First-principles data

Crystal  Case  Functional  Remark  Result
Cu2O(100) with bridging OH at an areal density of 5.6/nm², standing in for copper's native oxide  H2 adsorbed on a full inhibitor layer of acetic acid (bound by AcOH + OH* → C2H3O2* + H2O; 5.6 per nm²), 1.43 nm² cell, gas at 10 Pa  transition-state theory on rev-vdW-DF2//r2SCAN+rVV10  r2SCAN+rVV10 missed its lab check on layers' densities and losses; the reference surface relaxed to a lower form  log10 of the equilibrium fractional coverage by the intact molecule, ignoring reactions (250 °C) -8.3
gaseous GaI⁻  doublet, anion of: gallium monoiodide  ωB97X-D3(BJ)  -  zero-point energy 0.010 eV; harmonic wavenumber 163 cm-1